DFT (PBE) gives Cs2SrPt2 (space group Ibam, orthorhombic) a volume of 42.6 Å³ per atom.